DFT results

amorphous SiO₂ film surface with an areal OH density of 4.1/nm², reaction O-H* + MoCl5 → O-MoCl4* + HCl at a full inhibitor layer of tris(dimethylamino)(methyl)silane (bound by SiMe(NMe2)3 + H* → SiC5H15N2* + C2H7N; 1.4 per nm²), 1.45 nm² supercell, gas pressure 10 Pa by transition-state theory on HSE06-D3(BJ)//r2SCAN+rVV10 (remark: not checked against measurements; from a constrained structure, not a true saddle; one patch of a glass that a learned potential made; the slab has a lower form; with estimated vibrations) → log10 of the reaction probability per collision (400 °C) -4.0